HSE06 at r²SCAN's lattice predicts that a platinum–boron defect pair (Pt_Si–B_Si) in diamond cubic Si (charge state +1, C_3v symmetry) has an average B–Si bond length (3 bonds of the defect B, 64-site supercell, single k-point) of 2.090 angstrom.
RPBE at r²SCAN's lattice gives a fluorine–boron defect pair (F_C–B_C) in 4H-SiC (4H, q = +2, Cs symmetry) an interatomic distance d_B–Si from the defect B, averaged over 3 adjacent Si atoms of 1.888 angstrom and a length of the defect's F-Si bond of 1.925 angstrom.